Formula  System  Functional  Remark  Bader charge of Al (ground state) [e]  Bader charge of Al (with the core hole, counting its charge) [e]  Range of the initial-state Al 2p3/2 shifts over the like atoms (highest less lowest) [eV]
clean (0001)-oriented α-Al₂O₃ surface  surface Al atom (bonded to 3 O, and to N of the adsorbate; 0.3 Å above the adsorbate-free surface's top heavy atom; one of 3 alike) beside intact adsorbed Zr(NEtMe)4, surface concentration Γ = 0.73 nm⁻²  r²SCAN on r²SCAN+rVV10 geometries  -  2.46  2.92  0.05
pristine AlN(101̄0)  surface Al atom (bonded to 3 N, and to C of the adsorbate; 0.1 Å above the adsorbate-free surface's top heavy atom; one of 2 alike) beside reacted InMe3 (split into CH3In (on N) and 2 × CH3 (on Al)), surface concentration Γ = 1.08 nm⁻²  r²SCAN on r²SCAN+rVV10 geometries  other products may be lower  2.38  2.58  0.12